Computed values

Formula  Method  net change in energy since the start [eV]
Si: silicon with 2 Si and 1 Sn added, structure f75da2  Ours   (PBEsol)  -0.17